Calculated properties

## Sc2HfZrAs4 in P2/m
r2SCAN results
R(450 nm): 40 %
R(550 nm): 37 %
R(633 nm): 34 %
R(650 nm): 34 %

## bismuth scandium selenide (BiScSe2) in R-3m, No. 166
r²SCAN+rVV10 results
R(450 nm): 44 %
R(550 nm): 36 %
R(633 nm): 37 %
R(650 nm): 37 %

## Y3Ni3Ge in C2/m
r2SCAN results
R(450 nm): 50 %
R(550 nm): 56 %
R(633 nm): 59 %
R(650 nm): 59 %

## MgAgSn in I4/mmm
r2SCAN results
R(450 nm): 81 %
R(550 nm): 85 %
R(633 nm): 87 %
R(650 nm): 87 %

## zirconium nickel nitride (Zr2NiN) in Cmcm, No. 63
r2SCAN results
R(450 nm): 45 %
R(550 nm): 47 %
R(633 nm): 50 %
R(650 nm): 52 %

## yttrium palladium silicide (Y3Pd5Si) in Imma, No. 74
r2SCAN results
R(450 nm): 43 %
R(550 nm): 48 %
R(633 nm): 53 %
R(650 nm): 54 %

## Mg5In in Cmmm
r2SCAN results
R(450 nm): 87 %
R(550 nm): 86 %
R(633 nm): 87 %
R(650 nm): 87 %

## LaMg2Sn2 intermetallic in P4/mmm, No. 123
r2SCAN results
R(450 nm): 49 %
R(550 nm): 56 %
R(633 nm): 55 %
R(650 nm): 56 %

## yttrium palladium germanide (YPd4Ge12) in Im-3, No. 204
r2SCAN results
R(450 nm): 64 %
R(550 nm): 59 %
R(633 nm): 56 %
R(650 nm): 57 %

## potassium iridium chloride (KIrCl6) in F-43m, No. 216
r²SCAN+rVV10 results
R(450 nm): 10 %
R(550 nm): 5 %
R(633 nm): 5 %
R(650 nm): 5 %

## V3CAs in Cmcm, No. 63
r2SCAN results
R(450 nm): 49 %
R(550 nm): 57 %
R(633 nm): 59 %
R(650 nm): 60 %

## Zr3Zn2Al3 intermetallic in Cmcm, No. 63
r2SCAN results
R(450 nm): 43 %
R(550 nm): 48 %
R(633 nm): 51 %
R(650 nm): 52 %